* intermetallic YTiFe4 (F-43m, #216): r2SCAN magnetic moment 1.15 Bohr magnetons per atom
* CoAuGe2 (cobalt gold germanide) (R-3m, #166): r2SCAN magnetic moment 0.00 Bohr magnetons per atom
* K2CuPt2O6 (C2/m): r2SCAN magnetic moment 0.00 Bohr magnetons per atom
* ordered LaGe0.5Si0.5 (Pmc2_1, #26): r2SCAN magnetic moment 0.00 Bohr magnetons per atom
* CuAl2O4 (Fd-3m): r2SCAN magnetic moment 0.00 Bohr magnetons per atom
* Li2MnCrO4 (lithium manganese chromium oxide) (C2/c, #15): r²SCAN+U magnetic moment 0.00 Bohr magnetons per atom
* intermetallic ScZrAu2 (P4/mmm, #123): r2SCAN magnetic moment 0.20 Bohr magnetons per atom
* Na2LiCrBr6 (sodium lithium chromium bromide) (R3, #146): r²SCAN+U+rVV10 magnetic moment 0.30 Bohr magnetons per atom
* Y2Co7B3 (yttrium cobalt boride) (P6/mmm, #191): r2SCAN magnetic moment 0.47 Bohr magnetons per atom [lab value: saturation moment per atom 0.11 μB]
* intermetallic FeRhIr6 (P4/mmm, #123): r2SCAN magnetic moment 0.00 Bohr magnetons per atom
* MgMo2O5 (Cmcm): r²SCAN+U magnetic moment 0.00 Bohr magnetons per atom
* La2CeSi2 (lanthanum cerium silicide) (P4/mbm, #127): r2SCAN magnetic moment 0.00 Bohr magnetons per atom